{"formula": "Au₃Ta electrode on amorphous Al₂O₃", "xc": "r²SCAN", "remark": "a learned potential made the glass", "separated-electrode WF [eV]": 4.68, "work of adhesion W_ad for rigid separation [J/m²]": 0.788}
{"formula": "Mg₃Au electrode on amorphous ZrO₂", "xc": "r²SCAN", "remark": "a learned potential made the glass", "separated-electrode WF [eV]": 3.56}
{"formula": "AuTi electrode on amorphous Al₂O₃", "xc": "r²SCAN", "remark": "a learned potential made the glass", "separated-electrode WF [eV]": 3.90, "work of adhesion W_ad for rigid separation [J/m²]": 1.94}
{"formula": "Sr₃Ir electrode on amorphous ZrO₂", "xc": "r²SCAN", "remark": "a learned potential made the glass", "separated-electrode WF [eV]": 2.62}
{"formula": "TiSi₃ electrode on amorphous Al₂O₃", "xc": "r²SCAN", "remark": "a learned potential made the glass", "separated-electrode WF [eV]": 4.48, "work of adhesion W_ad for rigid separation [J/m²]": 1.37}
{"formula": "Ag electrode on amorphous Al₂O₃", "xc": "r²SCAN", "remark": "a learned potential made the glass", "separated-electrode WF [eV]": 4.04, "work of adhesion W_ad for rigid separation [J/m²]": 0.517}
{"formula": "Sc₃Au electrode on amorphous Al₂O₃", "xc": "r²SCAN", "remark": "a learned potential made the glass", "separated-electrode WF [eV]": 3.10, "work of adhesion W_ad for rigid separation [J/m²]": 3.82}
{"formula": "Sr on amorphous Al2O3", "xc": "r²SCAN", "remark": "a learned potential made the glass", "separated-electrode WF [eV]": 2.54}